Task: estimate the rev-vdW-DF2//r2SCAN+rVV10 result for the reaction MoF6 → MoF4* + F* + F* at a full inhibitor layer of butanethiol (bound by BuSH → C4H9S* + ½ H2; 5.9 per nm²), less one molecule per cell, on clean (110) surface of molybdenum (1.54 nm² periodic slab model) (remark: not checked against measurements; from a constrained structure, not a true saddle; the inhibitors move aside, over an unknown barrier).
Answer: ΔETS (vs. separated reactants) -2.10 eV

Q: What does r2SCAN+rVV10 give for the reaction MoO2Br2 → MoO2Br* + Br* at a full inhibitor layer of aniline (bound by aniline → C6H6N* + ½ H2; 2.7 per nm²), less one molecule per cell, on clean (110) surface of tungsten (1.48 nm² periodic slab model)?
A: The net Bader charge of the reacting Mo atom at the TS is 1.15 e and the net Bader charge of the reacting Br atom at the TS is -0.58 e.

Task: estimate the transition-state theory on rev-vdW-DF2//r2SCAN+rVV10 result for trichloro(cyclopentadienyl)hafnium adsorbed on a full inhibitor layer of acetylacetone (enol) (bound by Hacac + OH* → C5H7O2* + H2O; 3.3 per nm²) on amorphous HfO2 with 6.7×10¹⁴ OH/cm² (1.19 nm² surface unit cell, gas-phase pressure of 10 Pa) (remark: not checked against measurements; one patch of a glass that a learned potential made; with estimated vibrations).
Answer: log₁₀ of the equilibrium fractional surface coverage of the undissociated molecule at 250 °C, reactions excluded -9.8

Task: estimate the transition-state theory on optB88-vdW//r2SCAN+rVV10 result for the reaction O-H* + RuCpEt(CO)2 → O-Ru(C5H5)(CO)2* + C2H6 (RuCpEt(CO)2 = dicarbonyl(cyclopentadienyl)(ethyl)ruthenium) at a full inhibitor layer of acetic acid (bound by AcOH + OH* → C2H3O2* + H2O; 3.4 per nm²) on amorphous SiO2 with 4.1×10¹⁴ OH/cm² (1.45 nm² surface unit cell, gas-phase pressure of 10 Pa) (remark: not checked against measurements; a higher saddle may lie on the way; a spectator ligand has slipped on or left its metal; an unconfirmed saddle; one patch of a glass that a learned potential made; the slab has a lower form; with estimated vibrations).
Answer: log10 of the first-order rate constant for reaction of the adsorbed species, in s⁻¹, at 250 °C -17.0

Task: estimate the transition-state theory on r2SCAN+rVV10 result for the reaction CCTBA → Co2(CO)6* + C6H10* (CCTBA = dicobalt hexacarbonyl tert-butylacetylene) at a full inhibitor layer of aniline (bound by aniline → C6H6N* + ½ H2; 4.5 per nm²) on clean TiN(100) (1.78 nm² surface unit cell, gas-phase pressure of 10 Pa) (remark: not checked against measurements; a surface atom is drawn up, over an unknown barrier; from a constrained structure, not a true saddle; its electronic state is in doubt; the inhibitors move aside, over an unknown barrier; with estimated vibrations).
Answer: log10 of the pre-exponential factor for the reaction from the adsorbed state in s⁻¹ at 250 °C 12.9 and log10 of the first-order rate constant for reaction of the adsorbed species, in s⁻¹, at 250 °C -40.9

Task: estimate the transition-state theory on r2SCAN+rVV10 result for the reaction Ru(chd)(CO)3 → Ru(CO)3* + chd* (Ru(chd)(CO)3 = tricarbonyl(1,3-cyclohexadiene)ruthenium) at a full inhibitor layer of acetylacetone (enol) (bound by Hacac → C5H7O2* + ½ H2; 2.7 per nm²) on clean (111) surface of copper (1.48 nm² surface unit cell, gas-phase pressure of 10 Pa) (remark: not checked against measurements; a by-product's leaving isn't counted; from a constrained structure, not a true saddle; the inhibitors move aside, over an unknown barrier; the product can fall back, so it assumes a further step that takes 1 s; with estimated vibrations).
Answer: log10(net TOF / s⁻¹) at 150 °C, without competing reactions -4.8, log10(net TOF / s⁻¹) at 250 °C, without competing reactions -6.3 and log10(net TOF / s⁻¹) at 350 °C, without competing reactions -7.3

Task: estimate the r2SCAN+rVV10 result for the reaction Si-H* + Hf(MeCp)2Me(OMe) → Si-Hf(MeCp)2(OMe)* + CH4 (Hf(MeCp)2Me(OMe) = methoxo(methyl)bis(methylcyclopentadienyl)hafnium) on hydrogen-terminated silicon (110) surface with one H atom on each topmost Si (1.25 nm² periodic slab model) (remark: this method missed its lab check on barriers).
Answer: surface reaction barrier starting from the adsorbed state 1.49 eV and ΔETS (vs. separated reactants) 0.92 eV

Q: What does HSE06-D3(BJ)//r2SCAN+rVV10 give for the reaction Ru(EtCp)* + H2 → RuH* + EtCpH on AlN(0001), with NH2 on three in four of the top Al atoms and NH3 on the rest, carrying the product of N-H* + Ru(EtCp)(dmpd) → N-Ru(EtCp)* + Hdmpd (1.00 nm² periodic slab model) (remark: not checked against measurements; a lower path may exist; a structure isn't fully relaxed; the polar slab has an unscreened field; the precursor's own reaction is doubtful; the saddle covers only part of the step; the saddle may be that of another motion)?
A: The surface reaction barrier starting from the adsorbed state is 2.12 eV and the ΔETS (vs. separated reactants) is 1.98 eV.

Task: estimate the transition-state theory on HSE06-D3(BJ)//r2SCAN+rVV10 result for H2 adsorbed on wurtzite CoO(0001) with 5.7 bridging OH per nm² (a model of cobalt's native oxide), carrying the product of O-H* + Mo(NMe2)4 → O-Mo(NMe2)3* + HNMe2 (1.40 nm² periodic slab model) (remark: not checked against measurements; the precursor's own reaction is doubtful; the reference surface relaxed to a lower form).
Answer: log10 of the first-order rate constant for molecular desorption in s⁻¹ at 150 °C 12.9, log10 of the first-order rate constant for molecular desorption in s⁻¹ at 250 °C 13.0, log10 of the first-order rate constant for molecular desorption in s⁻¹ at 350 °C 13.0 and log10 of the first-order rate constant for molecular desorption in s⁻¹ at 450 °C 13.1

Q: What does optB88-vdW//r2SCAN+rVV10 give for the reaction [C2H3O2]* + MoCl5 → Cl* + [C2H3O2]MoCl4* at a full inhibitor layer of acetic acid (bound by AcOH + OH* → C2H3O2* + H2O; 4.1 per nm²), less one molecule per cell, on a-MoO3 with 4.1 OH/nm² (Mo native oxide model) (1.46 nm² periodic slab model) (remark: not checked against measurements; a structure isn't fully relaxed; one patch of a glass that a learned potential made; the reference layer relaxed to a lower form)?
A: The ΔE_rxn (separated reactants → adsorbed products) is -0.87 eV.

Task: estimate the r2SCAN+rVV10 result for the reaction O-H* + RuO4 → O-RuO3(OH)* on amorphous InGaZnO4 with 6.9×10¹⁴ OH/cm² (1.16 nm² periodic slab model) (remark: one patch of a glass that a learned potential made; the slab has a lower form).
Answer: dTS(H–O) of the bond formed in the reaction 1.19 Å, dTS(Ru–O) of the bond formed in the reaction 2.08 Å, O–H separation at the saddle point for the bond that breaks 1.24 Å and lower limit of the transition-state imaginary frequency 1316 cm-1

Task: estimate the optB88-vdW//r2SCAN+rVV10 result for the reaction HfCl4 → HfCl4* (between the inhibitors) at a full inhibitor layer of 3-hexyne (bound by hexyne → C6H9* + ½ H2; 3.2 per nm²), less one molecule per cell, on bare c-TaN(100) (distorted) (1.54 nm² periodic slab model) (remark: not checked against measurements; its electronic state is in doubt; the ideal slab's distortion is peculiar to this cell; the top may be a constrained point on the way into the layer).
Answer: ΔETS (vs. separated reactants) -0.41 eV and surface reaction barrier starting from the adsorbed state 0.74 eV

Q: What does transition-state theory on r2SCAN+rVV10 give for bis(ethylcyclopentadienyl)ruthenium adsorbed on a full inhibitor layer of (dimethylamino)trimethylsilane (bound by SiMe3(NMe2) → SiC3H9* + C2H6N*; 1.1 per nm²), less one molecule per cell, on Ru(0001), with a quarter layer of O in hcp hollows (2×2) (1.76 nm² cell) (remark: not checked against measurements; with estimated vibrations)?
A: The Arrhenius E_des for intact molecular desorption at 250 °C is 1.55 eV, the log10(ν_des / s⁻¹) for desorption of the intact molecule at 250 °C is 17.3, the log10 of the first-order rate constant for molecular desorption in s⁻¹ at 150 °C is -1.2, the log10 of the first-order rate constant for molecular desorption in s⁻¹ at 250 °C is 2.3 and the log10 of the first-order rate constant for molecular desorption in s⁻¹ at 350 °C is 4.7.

Q: What does ωB97M-V//r2SCAN+rVV10 give for bis(cyclopentadienyl)ruthenium adsorbed on OH-terminated wurtzite ZnO(0001) with a bridging hydroxyl density of 5.6 nm⁻² (1.08 nm² periodic slab model) (remark: not checked against measurements; the polar slab has an unscreened field)?
A: The adsorption energy of the intact molecule, negative when bound is -0.82 eV.

Q: What does optB88-vdW//r2SCAN+rVV10 give for the reaction Si(nPr)(OMe)3 → Si(nPr)(OMe)2* + OMe* (Si(nPr)(OMe)3 = trimethoxy(propyl)silane) on clean (0001) surface of cobalt (1.47 nm² periodic slab model) (remark: r2SCAN+rVV10 missed its lab check on barriers; a higher saddle may lie on the way; a lower path may exist)?
A: The surface reaction barrier starting from the adsorbed state is 1.02 eV and the ΔETS (vs. separated reactants) is -0.32 eV.

Q: What does HSE06-D3(BJ)//r2SCAN+rVV10 give for the reaction Si-H* + SiCl4 → Si-Cl* + SiHCl3 on Si0.5Ge0.5(100)-(2×1) with the dangling bond of each dimer atom saturated by one H (1.22 nm² periodic slab model) (remark: not checked against measurements; one random arrangement of the alloy)?
A: The ΔE_rxn (separated reactants → adsorbed products) is -0.59 eV, the reaction energy including product desorption, relative to the separated reactants is -0.15 eV and the gaseous product desorption energy is 0.45 eV.

Q: What does transition-state theory on rev-vdW-DF2//r2SCAN+rVV10 give for bis(ethylcyclopentadienyl)ruthenium adsorbed on a full inhibitor layer of aniline (bound by aniline → C6H6N* + H*; 2.7 per nm²) on bare Pnma-NiSi(010) (b < a, c) (1.13 nm² surface unit cell, gas-phase pressure of 10 Pa) (remark: not checked against measurements; the slab has a lower form; with estimated vibrations)?
A: The log₁₀ of the equilibrium fractional surface coverage of the undissociated molecule at 250 °C, reactions excluded is -6.5.

Task: estimate the transition-state theory on rev-vdW-DF2//r2SCAN+rVV10 result for the reaction MoO2Cl2 → MoOCl2* + O* on clean (111) surface of rhodium (0.99 nm² surface unit cell, gas-phase pressure of 10 Pa) (remark: this method missed its lab check on sticking probabilities; its electronic state is in doubt; r2SCAN+rVV10's magnetism here may be an artefact; the product can fall back, so it assumes a further step that takes 1 s; with estimated vibrations).
Answer: log10(net TOF / s⁻¹) at 150 °C, without competing reactions -4.1, log10(net TOF / s⁻¹) at 250 °C, without competing reactions -3.4, log10(net TOF / s⁻¹) at 350 °C, without competing reactions -2.9 and log10(net TOF / s⁻¹) at 450 °C, without competing reactions -3.6

Task: estimate the transition-state theory on optB88-vdW//r2SCAN+rVV10 result for the reaction [C2H5O]* + Hf(NMe2)4 → NMe2* + [C2H5O]Hf(NMe2)3 (Hf(NMe2)4 = tetrakis(dimethylamido)hafnium) at a full inhibitor layer of ethanol (bound by EtOH → C2H5O* + H*; 5.1 per nm²) on bare C54-TiSi2(001) (1.57 nm² cell, gas at 10 Pa) (remark: not checked against measurements; a surface atom is drawn up, over an unknown barrier; from a constrained structure, not a true saddle; includes a rearrangement of the surface; the slab has a lower form; the top may be a constrained point on the way into the layer; with estimated vibrations).
Answer: log10(net TOF / s⁻¹) at 150 °C, without competing reactions -8.1, log10(net TOF / s⁻¹) at 250 °C, without competing reactions -7.9 and log10(net TOF / s⁻¹) at 350 °C, without competing reactions -7.8